## monoclinic strontium yttrium rhodium oxide (Sr2YRhO6) (space group P2_1/c, no. 14)
DFT (r2SCAN) results
E_form: -2.54 eV atom⁻¹

## monoclinic silver hafnium iodide (Ag2HfI8) (space group C2/m, no. 12)
r2SCAN+rVV10 results
E_form: -0.50 eV atom⁻¹